Calculated properties

When ordered Bi2Se0.75S0.25 (No. 156) (uniaxial strain ∥ [0001]: +2.4%, transverse dimensions constant) is calculated with GGA-PBE, the density of states within about 0.4 eV of the Fermi level is 0.436 states/eV per atom and the uniaxial stress, positive in tension is 1.103 GPa.

When As1 Ga2 N1 (No. 156) is calculated with revTPSS, the density of states within about 0.4 eV of the Fermi level is 0.115 states/eV per atom.

We ran PBE+D3(BJ) on ordered ZrSe1.5Te0.5 (No. 164) and found that its density of states within about 0.4 eV of the Fermi level is 0.233 states/eV per atom.

We ran GGA-PBE on Nb1 O8 Ti1 V2 (No. 6) (ε_biax = +1% in the (010) plane) and found that its density of states within about 0.4 eV of the Fermi level is 0.326 states/eV per atom, its spin polarisation near the Fermi level is 87.05 % and its largest spin moment on one atom is 1.483 μB.